Crystal  Space group  Case  Method  Remark  Surface energy [J/m²]  measured
Au2GeSb  R-3m  (11-20) surface, 5.9 Å film  HSE  doubtful: it includes the strain energy of another functional's geometry  0.56  -
monoclinic AuCoS2(010) surface  P2/c, #13  13.2 Å film  r²SCAN  -  0.71  -
tetragonal GeSc2Te4(100) surface  I-4m2, #119  5.8 Å film  HSE  -  0.16  -
trigonal ordered Sr0.5Ca0.5AuGa(11-20) surface  P-3m1, #164  4.6 Å film  r²SCAN  -  0.87  -
PdNiZnIn  F-43m  (110) surface, 8.7 Å film  GGA-PBEsol  -  1.21  -
orthorhombic-I ZrO2(010) surface  Pbca, #61  15.1 Å film  r2SCAN+rVV10  doubtful: it includes the strain energy of another functional's geometry  2.14  ZrO2 (monoclinic, P21/c): mean surface energy 3.4 J/m² (surface enthalpy, anhydrous surface, averaged over facets, calorimetry on nanoparticles)
monoclinic Lu5Ir2(001) surface  C2/c, #15  10.4 Å film  vdW-DF2  doubtful: it includes the strain energy of another functional's geometry  1.05  -
tetragonal Sc4PdIn3(110) surface  P4/mmm, #123  4.6 Å film  r2SCAN+D3(BJ)  doubtful: it includes the strain energy of another functional's geometry  1.31  -